Calculated properties

H-Ge(100)(2×1) with one Ge-H bond on each dimer atom, recoil ejection of GeH from the surface, one trajectory following a 7.703 eV kick to the entire GeH group, 25° from the outward normal at a random open azimuth, 3 Ge-Ge bonds to the surface, Ge 1.45 Å beneath the uppermost atom, cell area 1.28 nm², 0 K by r2SCAN molecular dynamics → maximum pull-back force F_max(GeH) 3.81 eV/Å, vertical displacement of GeH at maximum force 0.980 Å, outgoing polar angle θ_out of GeH at the point of escape 34 deg, in-plane COM kinetic energy of the outgoing GeH as it escapes the surface 0.27 eV, kinetic energy of the GeH group about its centre of mass as it comes free 0.40 eV, E_kin of the slab at the instant the ejected GeH clears the surface 0.31 eV